Calculated properties

Cd6S4TeSe (Cm)
functional: r2SCAN-L
mean electron effective mass: 0.13 electron masses